PET-OMAD-S (machine-learned potential) predicts that Tl$_2$Bi$_2$TeSe$_3$ in Cm has a transverse speed of sound in a polycrystal of 1.462 km/s and an elastic Debye temperature of 156.5 K.

DFT (PBEsol) predicts that Ga$_2$AlP$_2$Sb in I-4m2 has a transverse speed of sound in a polycrystal of 3.104 km/s and an elastic Debye temperature of 362.4 K.

DFT (PBEsol) gives ordered In$_{0.5}$Al$_{0.5}$P in P3m1 a transverse speed of sound in a polycrystal of 3.159 km/s and an elastic Debye temperature of 370.2 K.

PET-OMAD-S (machine-learned potential) gives ordered AlSb$_{0.5}$As$_{0.5}$ in P-4m2 a transverse speed of sound in a polycrystal of 2.854 km/s and an elastic Debye temperature of 319.3 K.

DFT (PBEsol) gives GeO2 in I41/amd a transverse speed of sound in a polycrystal of 4.039 km/s and an elastic Debye temperature of 612.0 K. Measurements on GeO2 (rutile, P42/mnm) find a transverse speed of sound of 4.9 km/s (298 K). Measurements on GeO2 (tetragonal, P42/mnm) find a Debye temperature of 870 K.

DFT (PBEsol) predicts that Ge$_2$SiC in P-4m2 (+3% (001) biaxial strain) has a transverse speed of sound in a polycrystal of 3.953 km/s and an elastic Debye temperature of 506.1 K.

DFT (PBEsol) predicts that ordered In$_{0.5}$Al$_{0.5}$N in P3m1 (+0.8% (0001) biaxial strain) has a transverse speed of sound in a polycrystal of 3.734 km/s and an elastic Debye temperature of 526.7 K.

PET-OMAD-S (machine-learned potential) gives ordered BeTe$_{0.75}$S$_{0.25}$ in P-43m a transverse speed of sound in a polycrystal of 2.983 km/s and an elastic Debye temperature of 362.6 K.

DFT (PBEsol) predicts that ordered Al$_{0.5}$In$_{0.5}$Sb in P-4m2 has a transverse speed of sound in a polycrystal of 2.214 km/s and an elastic Debye temperature of 231.8 K.

PET-MAD-S 1.6 (machine-learned potential) gives ordered Sr$_{0.75}$Ca$_{0.25}$S in Pm-3m a transverse speed of sound in a polycrystal of 3.279 km/s and an elastic Debye temperature of 362.1 K.

PET-OMAD-S (machine-learned potential) gives Li$_4$Zn$_3$CdAs$_4$ in P-43m a transverse speed of sound in a polycrystal of 2.775 km/s and an elastic Debye temperature of 350.6 K.

DFT (PBEsol) predicts that ordered Mg$_{0.75}$Zn$_{0.25}$O in Pm-3m has a transverse speed of sound in a polycrystal of 5.008 km/s and an elastic Debye temperature of 781.0 K.

PET-OMAD-S (machine-learned potential) gives SrPbMo2O8 in I-4 a transverse speed of sound in a polycrystal of 2.196 km/s and an elastic Debye temperature of 300.0 K.

DFT (PBEsol) gives dimagnesium silicide in Fm-3m (-2.25% uniaxial deformation along [110]) a transverse speed of sound in a polycrystal of 4.699 km/s and an elastic Debye temperature of 561.9 K. In the lab, unstrained Mg2Si (Fm-3m) shows a Debye temperature of 450 K (300 K).

DFT (PBEsol) predicts that Cs$_2$HF in P4/mmm has a transverse speed of sound in a polycrystal of 1.490 km/s and an elastic Debye temperature of 162.8 K.

DFT (PBEsol) gives BAl$_2$P$_2$As in I-4m2 a transverse speed of sound in a polycrystal of 4.142 km/s and an elastic Debye temperature of 523.8 K.

DFT (PBEsol) predicts that K$_2$MgZnF$_6$ in Fm-3m has a transverse speed of sound in a polycrystal of 3.378 km/s and an elastic Debye temperature of 476.1 K.

DFT (PBEsol) gives Na2HF in P4/mmm a transverse speed of sound in a polycrystal of 3.469 km/s and an elastic Debye temperature of 486.4 K.

DFT (PBEsol) gives NaLi3Br4 in Pm-3m a transverse speed of sound in a polycrystal of 2.173 km/s and an elastic Debye temperature of 257.6 K.

DFT-LDA gives CaScSiH in P-6m2 a transverse speed of sound in a polycrystal of 3.354 km/s and an elastic Debye temperature of 426.4 K.

PET-OMAD-S (machine-learned potential) gives Be$_3$ZnSe$_4$ in P-43m a transverse speed of sound in a polycrystal of 3.062 km/s and an elastic Debye temperature of 384.7 K.

DFT (PBEsol) gives BaPbF4 in P4/mmm a transverse speed of sound in a polycrystal of 1.959 km/s and an elastic Debye temperature of 249.4 K.

DFT (PBEsol) gives Cd4Te3S in P-43m a transverse speed of sound in a polycrystal of 1.605 km/s and an elastic Debye temperature of 170.0 K.

DFT (PBEsol) gives calcium magnesium dioxide in P4/mmm a transverse speed of sound in a polycrystal of 5.246 km/s and an elastic Debye temperature of 759.1 K.

DFT (PBEsol) gives ordered HgTe$_{0.25}$S$_{0.75}$ in P-43m a transverse speed of sound in a polycrystal of 1.339 km/s and an elastic Debye temperature of 148.8 K.

DFT (PBEsol) gives Na$_5$LiS$_3$ in Imm2 a transverse speed of sound in a polycrystal of 2.823 km/s and an elastic Debye temperature of 336.0 K.

DFT (PBEsol) predicts that Na$_2$LiCo$_3$O$_6$ in C2/m has a transverse speed of sound in a polycrystal of 4.243 km/s and an elastic Debye temperature of 677.3 K.

DFT (PBEsol) gives Be4SeS3 in P-43m a transverse speed of sound in a polycrystal of 4.602 km/s and an elastic Debye temperature of 617.1 K.

PET-OMAD-S (machine-learned potential) predicts that HfTi3Ni4Sn4 in P-43m has a transverse speed of sound in a polycrystal of 2.907 km/s and an elastic Debye temperature of 372.8 K.

DFT (PBEsol) gives MgZnO2 in R3m (+0.75% biaxial strain in the (0001) plane) a transverse speed of sound in a polycrystal of 3.182 km/s and an elastic Debye temperature of 466.0 K.

DFT (PBEsol) predicts that Ba3SrN2Br2 in Pm has a transverse speed of sound in a polycrystal of 1.986 km/s and an elastic Debye temperature of 219.8 K.

PET-OMAD-S (machine-learned potential) predicts that Ti2CN in P4/mmm has a transverse speed of sound in a polycrystal of 5.778 km/s and an elastic Debye temperature of 897.3 K.